Simulation summary

[EAM (force field)] Fe5Pt4Ni (P4/mmm), +1.5% uniaxial strain along [001], other dimensions held: E(ε) − E(0) = 1.712 meV atom⁻¹, uniaxial stress (+ tensile, − compressive) = 2.926 GPa
[PET-OMAD-S (machine-learned potential)] Cd3GeS3Te (#38), -4.5% biaxial strain in (001), no Poisson relaxation: E(ε) − E(0) = 37.49 meV atom⁻¹, average in-plane stress (tensile positive) = -5.816 GPa
[PET-OMat-S (machine-learned potential)] HfMnC (#189), -2.4% biaxial strain in (0001), no Poisson relaxation: E(ε) − E(0) = 25.83 meV atom⁻¹, average in-plane stress (tensile positive) = -16.01 GPa
[PET-MAD-S 1.6+D3(BJ) (machine-learned potential)] YHCl2 (#194), +1% uniaxial deformation along [1-100], cell otherwise fixed: E(ε) − E(0) = 0.745 meV atom⁻¹, uniaxial stress (+ tensile, − compressive) = 1.174 GPa
[PET-MAD-S 1.6+D3(BJ) (machine-learned potential)] calcium astatide (#164), +3% biaxial strain in (0001), no Poisson relaxation: E(ε) − E(0) = 6.860 meV atom⁻¹, average in-plane stress (tensile positive) = 0.802 GPa
[r2SCAN] MgCd3Se3Te (Pmm2), -0.5% biaxial strain in the (001) plane: E(ε) − E(0) = 0.568 meV atom⁻¹, average in-plane stress (tensile positive) = -0.599 GPa
[HISS] W3Au (#223), +1.6% uniaxial deformation along [111], cell otherwise fixed: E(ε) − E(0) = 3.626 meV atom⁻¹, uniaxial stress (+ tensile, − compressive) = 4.490 GPa
[r²SCANh] SC16 gallium(III) arsenide (#205), +2.4% biaxial strain parallel to (001): E(ε) − E(0) = 11.07 meV atom⁻¹, average in-plane stress (tensile positive) = 3.435 GPa
[r²SCAN+D3(BJ)] La4SiGeBr4 (#10), [100]–[010] shear strain: +2.4%: E(ε) − E(0) = 1.493 meV atom⁻¹, τ_shear = 0.592 GPa
[OFR2] Ru2BiO6 (#162), +2% biaxial strain parallel to (0001): E(ε) − E(0) = 6.776 meV atom⁻¹, average in-plane stress (tensile positive) = 4.436 GPa
[r2SCAN] SiN2 (#205), +2.4% biaxial strain parallel to (001): E(ε) − E(0) = 20.26 meV atom⁻¹, average in-plane stress (tensile positive) = 18.05 GPa
[PET-OMat-S (machine-learned potential)] Ni3Co (#194), -2.4% biaxial strain parallel to (0001): E(ε) − E(0) = 17.11 meV atom⁻¹, average in-plane stress (tensile positive) = -11.21 GPa